Calculated properties

* isolated Li atom on suspended defect-free single-layer h-BN, strained 2% biaxially in tension: rev-vdW-DF2 on r²SCAN+rVV10 geometries (remark: the same calculation in r2SCAN+rVV10 missed its lab check) E_bind at the most favourable binding site, free-atom reference, positive when bound 0.18 eV, energy of the transition state for crossing the sheet, with the free atom as zero 5.94 eV
* Ca (Im-3m), r2SCAN structure: PBEsol + Boltzmann transport with a constant mean free path (remark: the same calculation in r2SCAN missed its lab check; the lattice has imaginary phonons at 295 K in one or more functionals) initial slope dρ_H/dB of the ordinary Hall resistivity at 295 K (negative if electron-like) -0.957 ×10⁻¹⁰ m³/C
* the gas-phase dissociative electron attachment e⁻ + SiHBr2 → SiHBr + Br⁻: r²SCAN-D4//ωB97X-D3(BJ) (remark: not checked against measurements) thermochemical threshold at 0 K -0.33 eV
* decomposition of surface-bound SiH₃F to surface-bound SiH₃ and fluorine adatom on Mo(111): harmonic transition-state theory on r²SCAN+rVV10//rev-vdW-DF2 (remark: the same calculation in rev-vdW-DF2 missed its lab check on barriers; it probably has a faster way to split; DFT didn't follow the whole path) log10(k1/s⁻¹), forward step, T = 200 °C 11.9, log10(k1/s⁻¹), forward step, T = 300 °C 12.1, log10(k1/s⁻¹), forward step, T = 400 °C 12.3, base-10 logarithm of the per-site reverse rate constant in s⁻¹ at 300 °C and unit coverages -2.0, log10 of the fraction of gas-phase collisions with the surface that lead to reaction at 300 °C 0.0
* gas-phase reaction PtF4 → PtF3 + F: a collision-limit estimate on ωB97M(2)//PBE0-D3(BJ) (remark: not checked against measurements; spin-orbit coupling is treated only roughly) upper-limit estimate of log10(k∞ / s⁻¹) at T = 200 °C -12.8, upper-limit estimate of log10(k∞ / s⁻¹) at T = 300 °C -7.5, upper-limit estimate of log10(k∞ / s⁻¹) at T = 400 °C -3.8
* an isolated pair of neutral H and Pt atoms, lowest electronic state found, head-on collision, by centre-of-mass energy: scalar-relativistic MP2 (remark: not checked against measurements; lacks spin-orbit coupling, which matters here) turning-point distance for a collision energy of 1 eV 1.070 Å, turning-point distance for a collision energy of 3 eV 1.016 Å, turning-point distance for a collision energy of 10 eV 0.899 Å, turning-point distance for a collision energy of 30 eV 0.739 Å, turning-point distance for a collision energy of 100 eV 0.542 Å
* slab model of the orthorhombic Pca21 HfO₂ (110) surface (free-standing, 8 cation layers), P ∥ c, 3 H₂O(ads) per face, 36 Å² cell: one-shot HSE06 on r²SCAN+rVV10 orbitals and geometries (remark: not checked against measurements; sensitive to the arrangement of H) ionisation energy change ΔIE from the bare film (bulk band-edge reference, two-face average) -0.43 eV
* clean Cu(111) surface, HfCl4 adsorbed on a full inhibitor layer of ethanethiol (bound by EtSH → C2H5S* + ½ H2; 6.1 per nm²), in-plane cell area 1.48 nm², pressure of the gas 10 Pa: transition-state theory on r²SCAN+rVV10 (remark: not checked against measurements; with estimated vibrations) log10 of the equilibrium fractional coverage by the intact molecule at 250 °C, ignoring reactions -10.4
* the gas-phase dissociative ionization e⁻ + CH2FCN → CHFCN + H⁺ + 2 e⁻, parent molecule: fluoroacetonitrile: B2GP-PLYP-D3(BJ)//ωB97X-D3(BJ) (remark: this method's mean absolute error is over its lab check's limit) thermochemical threshold at 0 K 17.45 eV
* hydroxylated (101) surface of α-cristobalite SiO₂, 4.9 OH nm⁻², all single silanols, reaction O-Hf(C5H5)(NMe2)2* + H → O-Hf(C5H5)(NMe2)* + HNMe2 (ligand's removal by a hydrogen atom; following O-H* + HfCp(NMe2)3 → O-Hf(C5H5)(NMe2)2* + HNMe2; the grafted Hf is bonded to one O of the surface), cell cross-section 1.63 nm² parallel to the surface: ωB97M-V//r²SCAN+rVV10 (remark: not checked against measurements) ΔE‡ measured from the infinitely separated reactants -0.14 eV
* H-terminated Ge(100)-(2×1), one H per surface dimer atom, reaction Ge-H* + GeH4 → Ge-GeH3* + H2, cell footprint 1.28 nm²: rev-vdW-DF2//r²SCAN+rVV10 (remark: r2SCAN+rVV10 missed its lab check on barriers; other bonds change too) activation barrier from the adsorbed state 1.56 eV, transition-state level, with the zero of energy at the separated reactants 1.37 eV
* Cu native-oxide surrogate, Cu₂O(100) with 5.6 bridging OH per square nanometer, reaction C4H10O3P* + H2O → BuPO3H2 + OH* at a full inhibitor layer of butylphosphonic acid (bound by BuPO3H2 + OH* → PC4H10O3* + H2O; 5.6 per nm²), in-plane cell area 1.43 nm², pressure of the gas 10 Pa: transition-state theory on HSE06-D3(BJ)//r²SCAN+rVV10 (remark: r2SCAN+rVV10 missed its lab check on layers' densities and losses; a higher saddle may lie on the way) log10 of the net rate per site in s⁻¹ at 150 °C, for this reaction in the absence of competing ones -14.4, log10 of the net rate per site in s⁻¹ at 250 °C, for this reaction in the absence of competing ones -11.5, log10 of the net rate per site in s⁻¹ at 350 °C, for this reaction in the absence of competing ones -9.5, log10 of the net rate per site in s⁻¹ at 450 °C, for this reaction in the absence of competing ones -8.1
* AlLa₃ (Pm-3m), relaxed using the r2SCAN functional: r²SCAN + Boltzmann transport with a constant mean free path (remark: not checked against measurements; the lattice has imaginary phonons at 295 K in one or more functionals) relative resistivity change in a transverse magnetic field (orbital effect, averaged over three axes, B times mean free path of 100 T nm) 1.8 %, relative resistivity change in a transverse magnetic field (orbital effect, averaged over three axes, B times mean free path of 1000 T nm) 41 %, relative resistivity change from orbital motion in a longitudinal magnetic field, averaged over three axes at Bℓ = 100 T nm 1.5 %, relative resistivity change from orbital motion in a longitudinal magnetic field, averaged over three axes at Bℓ = 1000 T nm 31 %
* a shorted capacitor of tetragonal (P4mm) PbTiO3 (001) between TiN(001) electrodes, 16 cation planes thick, ending in TiO2 below and PbO above, rock-salt TiN strained to fit the film, abrupt single-domain model, polarized toward the top interface, planes counted from the interface that the polarization points away from: r²SCAN+rVV10 (remark: not checked against measurements; the electrode is strained by up to 8.1%) g(EF) for cation layer 7 0.20 per eV per cation, g(EF) for cation layer 8 0.0026 per eV per cation, g(EF) for cation layer 9 0.25 per eV per cation, g(EF) for cation layer 10 0.0037 per eV per cation, g(EF) for cation layer 11 0.35 per eV per cation, g(EF) for cation layer 12 0.0065 per eV per cation
* a-Al₂O₃, reaction Al-O + HCl → Al-Cl + H-O of one molecule with one Al-O bond, at the product geometry, for one 1.79 Å bond chosen as representative, which had 4 O around the attacked Al and 3 Al around the leaving O, at 125° and 134° to the bond: r²SCAN+rVV10 (remark: a learned potential made the glass; other bonds change too; the molecule falls apart with no barrier) distance between the attacked Al and the leaving O 2.33 Å, distance of the molecule's chlorine atom from the attacked aluminum atom 2.24 Å, distance between the Cl of the molecule and the transferred H 2.43 Å, O(leaving)–H(transferred) distance 0.99 Å
* Si₂₈B₂₄N₅₄C₈H₁₀ model of amorphous SiBCN with 8 at.% hydrogen, reaction Si-C + HBr → Si-Br + H-C of one molecule with one Si-C bond, at a typical Si–C linkage of 1.96 Å, target Si bonded to 3 N and 1 C, leaving C to 1 B and 3 Si, with Si–C–X angles of 80°, 108° and 134°: r²SCAN+rVV10 (remark: the glass is a bond-switching model; other bonds change too; this glass's gap and easiest reactions may be those of defects; the molecule splits at another bond first) zero-point contribution to the energy of reaction (referenced to the isolated molecule and pristine glass) 0.17 eV
* perovskite (SrTiO₃)_8 containing 1 Sr-site Na and 1 O-site F, lowest-energy config. found, stress = 0, SG Cm: r²SCAN+rVV10 (remark: not checked against measurements) Na-site ECoN 10.8, maximum sodium offset with respect to its site in the ideal structure 0.07 Å, mean Ti–X distance (X = bonded atom) 1.942 Å, smallest nearest-neighbor distance around Ti 1.868 Å, Ti-site ECoN 5.8, maximum titanium offset with respect to its site in the ideal structure 0.14 Å
* orthorhombic tantalum(V) nitride, Cr atom occupying a Ta lattice site (Cr_{Ta}), 8f position, CN = 6 (N), average neighbour distance 2.09 Å: DD-RSH-CAM d_min(Cr–N), q = -2 2.03 Å, displacement of Cr from the lattice site in charge state -2 0.08 Å
* splitting of surface-bound PF into adsorbed fluorine and phosphorus atoms on Rh(111): optB88-vdW//rev-vdW-DF2 (remark: not checked against measurements) ΔrE for separately adsorbed species 0.46 eV
* gaseous Mo(OH)2Cl4: ωB97X-D3(BJ) μ_tot 1.26 D
* clean W(110) surface, reaction [C2H3O2]* + Mo(cht)(CO)3 → [C2H3O2]Mo(cht)(CO)2* + CO (Mo(cht)(CO)3 = tricarbonyl(cycloheptatriene)molybdenum) at a full inhibitor layer of acetic acid (bound by AcOH → C2H3O2* + ½ H2; 7.4 per nm²), less one molecule per cell,, cell footprint 1.48 nm²: rev-vdW-DF2//r²SCAN+rVV10 (remark: not checked against measurements) energy of the adsorbed products relative to the separated reactants 1.69 eV, reaction energy including product desorption, relative to the separated reactants 1.81 eV
* pentatitanium trisilicide (P6₃/mcm), Ti_Si-V_Si pair: PBEsol + transition-state theory with r²SCAN vibrations (remark: the same calculation in r2SCAN missed its lab check on diffusion in compounds) log10 Dd ∥ c (defect diffusivity in cm²/s, T = 300 °C) -21.3
* polar orthorhombic (Pca21) ZrO₂ with Mg on 3.12% of the cation sites and compensating vacancies on 1.56% of the O sites, (001) thin film under -2% epitaxial strain, equal biaxial, one Zr₃₁MgO₆₃ SQS supercell, single-domain, Cartesian 1 along the longest lattice vector of the polar cell, 3 along +P with fluorite as the zero of polarization: r2SCAN meta-GGA (remark: not checked against measurements) C44 83 GPa, C55 88 GPa, C66 129 GPa
* wurtzite AlN(0001) capacitor with shorted MoSi₂(110) electrodes, 8 cation planes thick, tetragonal MoSi2 strained to fit the film, abrupt single-domain model, polarized from bottom to top, with one N moved from the film's outermost layer into the electrode at the top interface, one per 75 Å², neutral cell: RPBE on r²SCAN+rVV10 geometries (remark: not checked against measurements; an electrode reconstructed; includes the electrode's rearranging) N transfer energy from the film into the electrode 4.44 eV